CsSrH2F [P4/mmm, no. 123], +3% equibiaxial strain in (001), other strain components zero by DFT-r2SCAN => average nearest-neighbor distance 2.642 Å, shortest F–neighbor distance in the first coordination shell 2.383 Å, first-shell F bond distance (max.) 2.383 Å